First-principles data

uranyl metaborate, point defect Si_B in a sheet, 1-in-6 replacement; PBEsol; unit-cell parameter a 4.292 Å; cell length b 13.04 Å; distance between the outermost atomic planes 3.549 Å; average of the 3 shortest interatomic distances from the doping site 1.563 Å; per-atom area change ΔA/A0 5.714 %